First-principles data

magnesium gallium selenide (MgGa₂Se₄) (space group P4̄2m); TM; direction-averaged hole mass mh (harmonic mean) 0.831 m₀
Sr₂HfPtO₆ (space group C2/m); SOGGA11-X; computed band gap 5.82 eV
MgVFe₄ (space group F4̄3m); PET-OMat-S (machine-learned potential); GH 80.46 GPa; E_VRH 188.2 GPa; C11 183.0 GPa; C12 51.04 GPa; C44 91.87 GPa; ν_VRH 0.170
ordered Ba₀.₅Sr₀.₅CuSF (space group P4mm), [110]–[001] shear strain: +2.4%; HSE06; computed lowest direct bandgap 2.900 eV